Computed values

RuNbAs in F4̄3m, no. 216, using the NbRuSb cell parameters by r²SCAN => average nearest-neighbor distance ⟨d_NN⟩ 2.668 Å, avg. NN distance at the As site (4 neighbors) 2.668 Å
InLiS₂ in Pmn2₁, no. 31 by r2SCAN+D3(BJ)-ATM (remark: doubtful) => harmonic mean of the directional hole effective masses 1.197 m0
Zr₂HfS₂Se₄ in P3m1, no. 156, at 6 gigapascals by r2SCAN+D3(BJ) => calculated minimum direct energy gap 1.044 eV
Ga₂Ti₆BC in C2/m, no. 12 by PBEsol => longitudinal acoustic velocity (polycrystalline average) 7.279 km s⁻¹, shear sound speed (polycrystalline) 4.346 km s⁻¹, elastic Debye temperature θ_D 592.9 K
IrKSe₂ in P3̄m1, no. 164 by LDA => average electron effective mass 0.34 m0
TlRbS in P3m1, no. 156 by DD-r2SCANH => calculated minimum direct energy gap 2.734 eV
In₂MgS₄ in P4̄2m, no. 111, using the MgIn₂Se₄ cell parameters by r²SCAN => lowest zone-center optical phonon frequency (negative if imaginary) 73.01 cm-1
AlCo₂FeC in P4/mmm, no. 123, biaxially strained by -2% in the (100) plane by r²SCAN => magnetic moment 0.76 μB/atom